{"formula": "reaction HI* → H* + I* on Ru(0001) precovered with 1.9 (Cp) per nm²", "case": "periodic surface cell of 1.59 square nanometres", "xc": "harmonic transition-state theory on RPBE//rev-vdW-DF2", "remark": "any barrier to entering the layer is left out", "log10 of the reaction probability per collision from the gas (300 °C, if the layer doesn't block it)": -4.4}
{"formula": "reaction Mo((CH3)3CN)2Cl2* → Mo((CH3)3CN)2Cl* + Cl* on Mo(110) precovered with 9.1 NH per nm²", "case": "periodic surface cell of 1.75 square nanometres", "xc": "harmonic transition-state theory on r2SCAN+rVV10//rev-vdW-DF2", "remark": "the same calculation in rev-vdW-DF2 missed its lab check on clean surfaces' barriers; the layer has a lower arrangement that the search missed; the barrier may be far too high, as the path may not begin at the reactant's lowest pose; no saddle was found on the path; may be too fast, as any rise to the separated fragments isn't counted", "log10 of the reaction probability per collision from the gas (300 °C, if the layer doesn't block it)": 0.0}
{"formula": "reaction Rh(cod)(Cp)* → Rh(cyclo[CCHCHCHCH])(cod)* + H* on Rh(211) precovered with 11.2 H per nm²", "case": "1.78 nm² cell, cod: 1,5-cyclooctadiene", "xc": "harmonic transition-state theory on RPBE//rev-vdW-DF2", "remark": "may be too fast, as any rise to the separated fragments isn't counted", "log10 of the reaction probability per collision from the gas (300 °C, if the layer doesn't block it)": -25.4}
{"formula": "CH3CH(CH3)OH* decomposition to CH3C(CH3)OH* + H* over Ir(111) in the presence of coadsorbed ethylcyclopentadienyl (EtCp) at 1.9 nm⁻²", "case": "periodic surface cell of 1.61 square nanometres", "xc": "harmonic transition-state theory on RPBE//rev-vdW-DF2", "remark": "any barrier to entering the layer is left out; may be too fast, as any rise to the separated fragments isn't counted", "log10 of the reaction probability per collision from the gas (300 °C, if the layer doesn't block it)": -12.4}